According to HSE06, Ta6FeRu (Amm2) (1 + 1 superlattice) has a volume of 16.4 Å³ per atom.